Calculated properties

non-crystalline SiOₓ of composition x = 1.5 (Si₄₄O₆₆ cell), reaction Si-Si + HCl → Si-Cl + H-Si of one molecule with one Si-Si bond, at one 2.38 Å bond picked for a low transition state, with the attacked Si bonded to 3 O and 1 Si, and the leaving Si to 2 O and 2 Si at angles of 108°, 108° and 115° to the bond, at the transition state; r2SCAN+rVV10 (remark: the glass is a bond-switching model; other bonds change too; the highest of 2 saddles); ν_imag (rest of the glass frozen) 613 cm-1; distance d between the Si at the site of attack and the leaving Si 2.71 angstrom; interatomic distance from the attacked Si center to the Cl of the reacting molecule 3.31 angstrom; distance between the Cl of the molecule and the transferred H 1.83 angstrom; d(Si_leaving–H_transferred) 1.77 angstrom
amorphous Si₂₈B₆P₄O₇₅ (BPSG, 3 B : 2 P : 14 Si), reaction P=O + H2 → P(H)-OH of one molecule with one P=O bond, at one 1.46 Å bond picked for a low transition state, with the attacked P bonded to O at 1.46, O at 1.56, O at 1.57 and O at 1.58 Å, and the double bond's O to 1 P, at the transition state; r2SCAN+rVV10 (remark: the glass is a bond-switching model; other bonds change too; the highest of 2 saddles); ν_imag (rest of the glass frozen) 401 cm-1; interatomic separation of the attacked P and the double bond's O 1.52 angstrom; distance from the molecule-derived attacking H to the attacked P site 2.66 angstrom; H(attacking)–H(transferred) distance 1.04 angstrom; r(O···H), double-bond O to transferred H 1.18 angstrom